DFT results

1. molybdenum oxide MoO$_{3}$ (Cmcm): r²SCAN shifted to the HSE06 gap n(0) 2.30, high-frequency dielectric constant 5.28, refractive index at 589 nm 2.42, Δn(λ → ∞) 0.221, birefringence at a wavelength of 589 nm 0.285, Abbe coefficient 14 [experiment: MoO3 (Pnma): refractive index = 2.3, electronic permittivity = 5.31]
2. intermetallic Ba$_{5}$Ag$_{5}$Zn$_{2}$ (C2/m): r2SCAN meta-GGA DOS(E$_{F}$) 0.71 per eV per atom
3. Hf2Pd3Cu2 (C2/m): r2SCAN meta-GGA occupation n_5d per Hf atom 3.0, centroid of the occupied Hf 5d PDOS (E$_{F}$ = 0) -3.02 eV, occupation n_4d per Pd atom 9.2, centroid of the occupied Pd 4d PDOS (E$_{F}$ = 0) -3.71 eV, occupation n_3d per Cu atom 9.7, centroid of the occupied Cu 3d PDOS (E$_{F}$ = 0) -3.32 eV
4. cesium ruthenium sulfide CsRuS$_{2}$ (C2/m): HSE06 hybrid DFT calculated energy gap 1.11 eV
5. Ti2V4Al3C3 (C2/c): r2SCAN meta-GGA unscreened Drude ħω_p 2.80 eV, minimum Drude plasma frequency over polarization directions 1.86 eV, ħω of the lowest plasmon 18.09 eV, solar absorptance α$_{s}$ (opaque) 48 %, daylight transmission at 10 nm thickness 25 %, width of the energy range where the principal components of Re ε differ in sign 0.00 eV
6. K$_{2}$SeBr$_{2}$Cl$_{4}$ (I4/mmm): r²SCAN+rVV10 nearest-neighbour Se–Cl distance 2.41 Å, nearest-neighbour Se–Br distance 2.57 Å, nearest-neighbour K–Br distance 3.51 Å
7. ruthenium silicide RuSi (C2/m): r2SCAN meta-GGA elastic stiffness C46 19.9 GPa
8. yttrium cobalt gallium germanide Y$_{2}$CoGa$_{4}$Ge$_{2}$ (I4/mmm): r2SCAN meta-GGA electric field gradient (EFG) V$_{zz}$ at gallium nuclei 12.3 ×10²¹ V/m², EFG asymmetry parameter η at the Ga site 0.76, magnitude of the Ga quadrupole coupling constant 50.8 MHz, highest Ga NQR frequency 27.8 MHz, electric field gradient (EFG) V$_{zz}$ at germanium nuclei 4.08 ×10²¹ V/m², EFG asymmetry parameter η at the Ge site 0.00
9. potassium silver vanadium chloride K$_{2}$AgVCl$_{6}$ (C2/m): r²SCAN+U+rVV10 shifted to the HSE06 gap n(0) 1.78, high-frequency dielectric constant 3.18, refractive index at 589 nm 1.84, Δn(λ → ∞) 0.096, birefringence at a wavelength of 589 nm 0.143, threshold energy for direct absorption of 1 per micrometer 2.66 eV
10. intermetallic Co$_{2}$In$_{2}$Ga (Immm): r2SCAN meta-GGA average Bader charge of Co -0.41 e, average Bader charge of In 0.39 e, average Bader charge of Ga 0.03 e
11. intermetallic Sr$_{3}$Ga$_{4}$Al$_{7}$ (C2/m): r2SCAN meta-GGA imaginary part of the interband dielectric function at 0.5 eV 91, imaginary part of the interband dielectric function at 0.75 eV 71, imaginary part of the interband dielectric function at 1 eV 47, imaginary part of the interband dielectric function at 1.25 eV 34, imaginary part of the interband dielectric function at 1.5 eV 29, imaginary part of the interband dielectric function at 2 eV 30
12. La$_{2}$NiSiI$_{2}$ (P3m1): r²SCAN with spin–orbit coupling spin-splitting energy ΔE (VB) 0.00 meV, valence-band spin-splitting strength α$_{v}$ 0.08 eV Å, spin-orbit-induced spin splitting in the conduction band 17 meV, linear spin-splitting coefficient of the conduction band 0.15 eV Å
13. USCl$_{3}$ (Imma): r²SCAN+rVV10 net magnetization 0.00 μ_B/atom
14. lead titanium oxide Pb$_{8}$Ti$_{8}$O$_{23}$ (Pm): r²SCAN+U enthalpy of formation -2.48 eV atom⁻¹
15. intermetallic Ta$_{5}$Ru (P4/mmm), 99Ru Mössbauer resonance: r2SCAN meta-GGA Ru Mössbauer isomer shift with respect to ruthenium metal -0.04 mm/s, Ru Mössbauer quadrupole coupling constant e²qQ -0.60 mm/s, electric field gradient (EFG) V$_{zz}$ at ruthenium nuclei -7.75 ×10²¹ V/m², EFG asymmetry parameter η at the Ru site 0.00
16. NaBi(SO$_{4}$)$_{2}$ (P2$_{1}$/m): r2SCAN meta-GGA conduction-band effective mass 4° off the bc-plane normal 0.81 m0, electron m* (∥ b) 2.0 m0, electron effective mass m$_{e}$* at 4° from c 2.4 m0
17. titanium ruthenium sulfide Ti$_{4}$RuS$_{8}$ (C2/m): r2SCAN meta-GGA occupation n_3d per Ti atom 2.7, centroid of the occupied Ti 3d PDOS (E$_{F}$ = 0) -3.38 eV, occupation n_4d per Ru atom 7.0, centroid of the occupied Ru 4d PDOS (E$_{F}$ = 0) -2.77 eV, occupation n_3p per S atom 4.5, centroid of the occupied S 3p PDOS (E$_{F}$ = 0) -4.01 eV
18. La$_{2}$Co$_{2}$Ge$_{2}$N (C2/m): r2SCAN meta-GGA volume magnetization μ$_{0M}$ 0.22 T, Fermi-level spin polarization 19 %
19. intermetallic La$_{12}$ScAl$_{3}$ (P4/mmm): r2SCAN meta-GGA occupation n_3p per Al atom 2.1, centroid of the occupied Al 3p PDOS (E$_{F}$ = 0) -1.20 eV
20. Ba4IrCuZn2 (P-6m2): r²SCAN+rVV10 elastic stiffness C11 44.8 GPa, elastic stiffness C12 25.7 GPa, elastic stiffness C13 7.7 GPa, elastic stiffness C33 23.6 GPa, elastic stiffness C44 2.2 GPa
21. Rb$_{3}$Am(PO$_{4}$)$_{2}$ (P$\bar{3}$m1): r2SCAN meta-GGA net magnetization 0.00 μ_B/atom
22. Sc3PdSi3 (C2/m): r2SCAN meta-GGA (remark: metallic, and in good metals electrons carry most of the heat) B/G ratio 1.64, longitudinal sound velocity 6.95 km/s, shear-wave speed c$_{s}$ 4.03 km/s, mean sound speed 4.48 km/s, T$_{D}$ 513 K, minimal lattice thermal conductivity (k$_{min}$) 1.2 W/m·K
23. intermetallic Y$_{3}$Pt$_{2}$Ga$_{9}$ (Immm): r2SCAN meta-GGA occupation n_4p per Ga atom 2.2, centroid of the occupied Ga 4p PDOS (E$_{F}$ = 0) -3.70 eV
24. Ra3CdNb2O9 (P-3m1): r2SCAN meta-GGA enthalpy of formation -2.90 eV atom⁻¹